InGaZnO4 in the amorphous state, In atom (with a share of the trapped electrons; neighbours O at 2.11, 2.18, 2.18 and 2.46 Å; nearest metal In at 2.84 Å; 4.25 Å from the defect) at interstitial H (charge -1; as a hydroxyl; nearest metals Zn at 2.4 Å, Zn at 2.5 Å, In at 2.6 Å, Zn at 3.0 Å and Ga at 3.4 Å) by LAK ΔSCF on r2SCAN geometries (remark: not checked against measurements; a learned potential made the glass; metals trap two of the electrons, and in HSE06 such forms are almost never as stable as charge +1; without the cell's charged background, about 0.2 eV higher per unit of positive charge) → indium 3d core-level binding energy minus its mean value in the film without defects -0.46 eV